Calculated properties

compound	case	functional	remark	result
V_O–N complex near the a-HfO₂/a-InGaZn₄O₇ interface	0.9 Å into the a-InGaZn₄O₇ from interface 2	hybrid DFT (HSE06)	one site in one model; this method missed its lab check	isotropic part of the 14N hyperfine tensor at the atom with the largest spin, charge state +4 36.5 MHz
V_O–N complex near the a-SiO₂/a-InGaZnO₄ interface	3.3 Å into the a-InGaZnO₄ from interface 1	hybrid DFT (HSE06)	one site in one model; this method missed its lab check	isotropic part of the 14N hyperfine tensor at the atom with the largest spin, charge state +2 36.7 MHz
a Ga vacancy near the interface of Al2O3 on GaN(0001)	1.6 Å into the GaN from interface 2, the N face, (000-1), of GaN against Al2O3, at a site bonded to 4 N	hybrid DFT (HSE06)	one site in one model; this method missed its lab check	isotropic part of the 14N hyperfine tensor at the atom with the largest spin, charge state -1 16.5 MHz
V_O with NH added, near the amorphous HfO₂/amorphous InGa₃Zn₂O₈ interface	0.7 Å into the a-InGa₃Zn₂O₈ from interface 1	hybrid DFT (HSE06)	one site in one model; the passivant doesn't stay bonded at the defect; this method missed its lab check	isotropic part of the 14N hyperfine tensor at the atom with the largest spin, charge state +3 32.7 MHz
V_O with NH added, near the amorphous HfO₂/amorphous In₂O₃ interface	1.3 Å into the a-In₂O₃ from interface 1	hybrid DFT (HSE06)	one site in one model; this method missed its lab check	isotropic part of the 14N hyperfine tensor at the atom with the largest spin, charge state +1 25.7 MHz
interstitial O near the interface of SiO2 on Si3N4	3.2 Å into the amorphous Si3N4 from interface 1, bonded to 2 Si at charge 0, bonded to 2 Si at charge -2	hybrid DFT (HSE06)	one site in one model; this method missed its lab check	isotropic part of the 14N hyperfine tensor at the atom with the largest spin, charge state -1 30.1 MHz
V_O–N complex near the a-Al₂O₃/a-InGa₃Zn₂O₈ interface	0.3 Å into the a-InGa₃Zn₂O₈ from interface 1	hybrid DFT (HSE06)	one site in one model; this method missed its lab check	isotropic part of the 14N hyperfine tensor at the atom with the largest spin, charge state +2 29.1 MHz
an O vacancy with added N near the interface of amorphous Al2O3 on amorphous InGaZn4O7	0.2 Å into the amorphous Al2O3 from interface 1	hybrid DFT (HSE06)	one site in one model; this method missed its lab check	isotropic part of the 14N hyperfine tensor at the atom with the largest spin, charge state +2 33.0 MHz